{"formula": "Mn2H3", "sg": "P-3m1", "xc": "r²SCAN", "density [g/cm³]": 5.53, "energy above competing phases [meV/atom]": 17, "cohesive energy [eV/atom]": 2.72, "states at Fermi level [per eV per atom]": 0.25}